| compound | symmetry | theory | remark | energy of mixing from Lu4SiGe3O14 and Ga4SiGe3O14 in the R-3m structure [meV/atom] |
|---|---|---|---|---|
| monoclinic LuGa$_3$SiGe$_3$O$_{14}$ | C2/m, monoclinic | DFT-HSE06 | doubtful: it includes the strain energy of another functional's geometry | -1.081 |